Computed values

Within PBEsol, ordered NaBr0.25Cl0.75 (Amm2, No. 38) is found to have a frequency of the lowest Γ-point optical mode (negative values denote imaginary frequencies) of 20.16 cm^-1, an average high-frequency dielectric constant of 2.127 and a polarization-averaged long-wavelength refractive index of 1.458.
Within r2SCAN+D3(BJ), PtF2Br2 (Cmmm, No. 65) (remark: without LO-TO splitting) is found to have a highest phonon wavenumber at q = 0 (without LO–TO splitting) of 559 cm^-1.
Within r2SCAN, ZnHgBeTe3 (Imm2, No. 44) is found to have a heat of formation of -0.4 eV atom⁻¹.
AgNi2Ga (P4/mmm) was studied in PBEsol (remark: doubtful), where its mean Fermi speed equals 3.348 10⁵ m/s.